rev-vdW-DF2//r2SCAN+rVV10 gives the reaction O-H* + Ru(EtCp)(dmpd) → O-Ru(EtCp)* + Hdmpd (Ru(EtCp)(dmpd) = (2,4-dimethylpentadienyl)(ethylcyclopentadienyl)ruthenium) on a-WO₃ with 4.1 OH/nm² (W native oxide model) (1.46 nm² cell) (remark: r2SCAN+rVV10 missed its lab check on barriers; a lower path may exist; one patch of a glass that a learned potential made; the saddle may be that of another motion) an E_TS − E_IS, with the adsorbed state as initial state (IS) of 0.23 eV, a saddle-point energy relative to the isolated reactants of -0.68 eV and a greatest barrier out of a local minimum on the reaction path of 0.38 eV.
HSE06-D3(BJ)//r2SCAN+rVV10 gives the reaction C2H3O2* + N2H4 → AcOH + NHNH2* at a full inhibitor layer of acetic acid (bound by AcOH + OH* → C2H3O2* + H2O; 0.7 per nm²) on methylated amorphous SiO2 (a model of SiOCH), with 2.8 Si-CH3 and 1.4 OH per nm² (1.45 nm² cell) (remark: r2SCAN+rVV10 missed its lab check on layers' densities and losses; a higher saddle may lie on the way; one patch of a glass that a learned potential made; the slab may have a lower form) an E_TS − E_IS, with the adsorbed state as initial state (IS) of 0.82 eV and a saddle-point energy relative to the isolated reactants of 0.30 eV.
optB88-vdW//r2SCAN+rVV10 gives the reaction AlH3(NMe3) → AlH2(NMe3)* + H* (AlH3(NMe3) = trihydrido(trimethylamine)aluminium) on pristine TiN(100) (1.16 nm² cell) (remark: r2SCAN+rVV10 missed its lab check on barriers; its electronic state is in doubt) an E_TS − E_IS, with the adsorbed state as initial state (IS) of 1.42 eV and a saddle-point energy relative to the isolated reactants of -0.52 eV.
rev-vdW-DF2//r2SCAN+rVV10 predicts that the reaction MoO2Br* + H2 → MoHOBr(OH)* on amorphous HfO₂ with 6.7 OH per nm², carrying the product of O-H* + MoO₂Br₂ → O-MoO₂Br* + HBr (1.19 nm² cell) (remark: not checked against measurements; one patch of a glass that a learned potential made) has an E_TS − E_IS, with the adsorbed state as initial state (IS) of 1.46 eV, a saddle-point energy relative to the isolated reactants of 1.35 eV and a reaction energy with the products still adsorbed, referenced to the separated reactants of 0.55 eV.
rev-vdW-DF2//r2SCAN+rVV10 gives the reaction HfCp(NMe2)3 → Hf(C5H5)(NMe2)2* + NMe2* (HfCp(NMe2)3 = (cyclopentadienyl)tris(dimethylamido)hafnium) on wurtzite-type CoO(0001) surface with a bridging OH coverage of 5.7 nm⁻² (model of the native oxide of Co) (1.40 nm² cell) (remark: r2SCAN+rVV10 missed its lab check on barriers; a lower path may exist; includes a rearrangement of the surface; this method nearly closes the oxide's gap) an E_TS − E_IS, with the adsorbed state as initial state (IS) of 0.27 eV.
optB88-vdW//r2SCAN+rVV10 predicts that the reaction Si-H* + MoOCl4 → Si-Cl* + MoHOCl3 on Si(100)-(2×1), with one NH2 and one H on each dimer, and every NH2 on the same side of the row (1.18 nm² cell) (remark: r2SCAN+rVV10 missed its lab check on barriers; an electron probably moves on adsorption) has an E_TS − E_IS, with the adsorbed state as initial state (IS) of 0.86 eV.
RPBE//r2SCAN+rVV10 predicts that the reaction C4H9S* → C4H9* + S* at a full inhibitor layer of butanethiol (bound by BuSH → C4H9S* + ½ H2; 5.6 per nm²) on clean (110) facet of Cu (1.08 nm² cell) (remark: r2SCAN+rVV10 missed its lab check on layers' densities and losses; other bonds change too) has an energy barrier to reaction of 1.32 eV.
optB88-vdW//r2SCAN+rVV10 predicts that the reaction MoCl5 → MoCl4* + Cl* at a full inhibitor layer of butanethiol (bound by BuSH → C4H9S* + ½ H2; 5.3 per nm²) on W(110) + (2×1)-O(3-fold hollow) at θ = 1/2 (1.70 nm² cell) (remark: not checked against measurements; a higher saddle may lie on the way; an inhibitor lifts off the surface, over an unknown barrier; an unconfirmed saddle; includes a rearrangement of the surface; the adsorbed precursor is ionized, so this holds only at about one per cell; the inhibitors move aside, over an unknown barrier) has an E_TS − E_IS, with the adsorbed state as initial state (IS) of 2.27 eV.
r2SCAN+rVV10 predicts that the reaction Ru(tmm)(CO)3 → Ru(tmm)(CO)2* + CO (Ru(tmm)(CO)3 = tricarbonyl(trimethylenemethane)ruthenium) at a full inhibitor layer of pyridine (bound by pyridine → C5H4N* + H*; 2.0 per nm²) on amorphous MoO₃ with 4.1 OH/nm² (model of the native oxide on Mo) (1.46 nm² cell) (remark: not checked against measurements; a structure isn't fully relaxed; its electronic state is in doubt; one patch of a glass that a learned potential made) has an E_TS − E_IS, with the adsorbed state as initial state (IS) of 1.80 eV.
RPBE//r2SCAN+rVV10 gives the reaction C5H4N* + H2O → pyridine + OH* at a full inhibitor layer of pyridine (bound by pyridine → C5H4N* + H*; 3.8 per nm²) on clean C54-TiSi₂(001) (1.57 nm² cell) (remark: r2SCAN+rVV10 missed its lab check on layers' densities and losses; the slab has a lower form) an E_TS − E_IS, with the adsorbed state as initial state (IS) of 0.73 eV and a saddle-point energy relative to the isolated reactants of 0.90 eV.
optB88-vdW//r2SCAN+rVV10 gives the reaction Si-H* + HfCp(NMe2)3 → Si-NMe2* + HfH(C5H5)(NMe2)2 (HfCp(NMe2)3 = (cyclopentadienyl)tris(dimethylamido)hafnium) on β-Si₃N₄(0001) with Si-H and NH surface densities of 6.0 and 6.0 nm⁻² (1.50 nm² cell) (remark: r2SCAN+rVV10 missed its lab check on barriers) an E_TS − E_IS, with the adsorbed state as initial state (IS) of 1.77 eV and a saddle-point energy relative to the isolated reactants of 0.84 eV.
RPBE//r2SCAN+rVV10 predicts that the reaction MoO2Cl2 → MoOCl2* + O* on clean (111) facet of Rh (0.99 nm² cell) (remark: r2SCAN+rVV10 missed its lab check on barriers; its electronic state is in doubt; r2SCAN+rVV10's magnetism here may be an artefact) has an E_TS − E_IS, with the adsorbed state as initial state (IS) of 0.98 eV and a saddle-point energy relative to the isolated reactants of 0.70 eV.
optB88-vdW//r2SCAN+rVV10 gives the reaction MoO2Br* + H2 → MoHO2* + HBr on amorphous Al₂O₃ with 7.2 OH per nm², carrying the product of O-H* + MoO₂Br₂ → O-MoO₂Br* + HBr (1.11 nm² cell) (remark: not checked against measurements; one patch of a glass that a learned potential made; the slab has a lower form) an E_TS − E_IS, with the adsorbed state as initial state (IS) of 1.71 eV, a saddle-point energy relative to the isolated reactants of 1.58 eV, a reaction energy with the products still adsorbed, referenced to the separated reactants of 1.09 eV, a ΔE_r for non-interacting reactants going to non-interacting products of 1.47 eV and a desorption energy of the gaseous by-product of 0.38 eV.
r2SCAN+rVV10 gives the reaction HfCl4 → HfCl3* + Cl* at a full inhibitor layer of bis(dimethylamino)dimethylsilane (bound by SiMe2(NMe2)2 → SiC4H12N* + C2H6N*; 1.3 per nm²) on clean distorted cubic-phase TaN(100) (1.54 nm² cell) (remark: not checked against measurements; its electronic state is in doubt; the ideal slab's distortion is peculiar to this cell) an E_TS − E_IS, with the adsorbed state as initial state (IS) of 0.91 eV and a reaction energy with the products still adsorbed, referenced to the separated reactants of -1.36 eV.
rev-vdW-DF2//r2SCAN+rVV10 predicts that the reaction C5H14NSi* → CH2* + C4H12NSi* at a full inhibitor layer of (dimethylamino)trimethylsilane (bound by SiMe3(NMe2) → SiC5H14N* + ½ H2; 1.9 per nm²) on clean (0001) facet of Ru (1.57 nm² cell) (remark: r2SCAN+rVV10 missed its lab check on layers' densities and losses; a lower path may exist) has an energy barrier to reaction of 0.23 eV.
optB88-vdW//r2SCAN+rVV10 predicts that the reaction Mo(CO)6 → MoC6O6* (in which the surface's O-H bond parts) on OH-terminated wurtzite ZnO(0001) with a bridging hydroxyl density of 5.6 nm⁻² (1.08 nm² cell) (remark: r2SCAN+rVV10 missed its lab check on barriers; the polar slab has an unscreened field) has an E_TS − E_IS, with the adsorbed state as initial state (IS) of 0.27 eV and a saddle-point energy relative to the isolated reactants of -0.30 eV.